DFT results

Compound, Space group, Functional, Result
film of trigonal MgI2(0001) on TiO2(100) (P42/mnm), -, r²SCAN+rVV10, work of separation 0.179 J/m²; shortest distance across 3.26 Å; interface dipole -0.0608 eV
film of orthorhombic SrHfO3(010) on cubic RuS2(100), -, r²SCAN+rVV10, work of separation 1.27 J/m²; shortest distance across 2.60 Å; interface dipole -0.339 eV
film of hexagonal YCuO2(10-10) on tetragonal AgAlS2(103), -, r²SCAN+rVV10, work of separation 1.45 J/m²; shortest distance across 1.72 Å; interface dipole -1.91 eV
Ba3SrO4, Pm-3m, r2SCAN, strain at the best match to Si(001) that keeps its symmetry 0.3 %; smallest cell that fits Si(001) within 2% 30 Å²; strain at the best simple match to Si(001) that keeps its symmetry 0.3 %; strain at the best simple match to Si(001) 0.3 %
BeZr3B5, Cmcm, r2SCAN, bulk modulus 220 GPa
Nb2LuRb2CsO8, P-3m1, r2SCAN, strain at the best match to 4H-SiC(0001) that keeps its symmetry 0.2 %; smallest cell that fits 4H-SiC(0001) within 2% 33 Å²; strain at the best simple match to 4H-SiC(0001) that keeps its symmetry 0.2 %; strain at the best simple match to 4H-SiC(0001) 0.2 %
film of B1 LiF(100) on ReO3-type ScF3(100), -, r²SCAN+rVV10, work of separation 0.201 J/m²; shortest distance across 1.94 Å; interface dipole 0.260 eV
Fm-3m SrF2(111) on Fm-3m Rb2PbCl6(111), -, r²SCAN+rVV10 with HSE06 band edges, valence offset (film less substrate) -1.32 eV; conduction offset (film less substrate) 5.47 eV